SnGe13 (tin germanide) (Imm2), Sn_Ge^{0} (site 6 of 7), calculated in a cell of 28 atoms by BEEF-vdW → mean density of states in a window of roughly ±0.4 eV centred on EF 0.041 states/eV per atom
Sr2Ga2Ge (C2/m), neutral Kr interstitial, 30-atom cell by GGA-PBEsol → mean density of states in a window of roughly ±0.4 eV centred on EF 0.417 states/eV per atom
intermetallic SrMgPtGa2 (Imm2), (1 0 0)-oriented surface, 4.4-Å-thick slab by HSE06 → vacuum work function 2.79 eV
YTaN2 (P63/mmc) by HSE06 → theoretical energy band gap 0.00 eV